PdSi64 [R-3m] by DFT-r2SCAN => effective hole mass parallel to the ab plane 0.24 m_0, m*_h,∥c 0.95 m_0
Co4Al [I4/m] by DFT-r2SCAN => unscreened free-carrier plasma energy ħω_p 6.33 eV, lowest bare plasma energy over all polarisations 6.14 eV, lowest plasmon frequency 18.90 eV, Q_LSP (−ε′/ε″) at 633 nm 0.46, total solar absorptance of an opaque surface 34 %, fraction of daylight transmitted by a 10-nm-thick film 26 %